Calculated properties

CoNi5 in P4/mmm, -1.6% uniaxial strain along [110]
functional: MACE-MPA-0 (machine-learned potential)
E(ε) − E(0): 1.424 meV/atom
uniaxial stress (+ tensile, − compressive): -2.550 GPa